Calculations on a Ga atom (bonded to 5 O; 3.75 Å from the defect) at an O vacancy (charge 0; the missing O was bonded to 2 Ga and 2 Zn; nearest metals Ga at 1.5 Å, Zn at 1.8 Å, Zn at 1.9 Å, Ga at 2.4 Å and Zn at 3.5 Å) in amorphous InGaZnO4 generated with a cooling rate of 3 K/ps with DFT (r2SCAN) (remark: such values missed their lab check; a learned potential made the glass; the sign means little, as η is near 1) yield a ⁷¹Ga quadrupole coupling C_Q (eQV_zz/h) of 9.2 MHz and an asymmetry parameter η of the electric field gradient tensor of 0.92.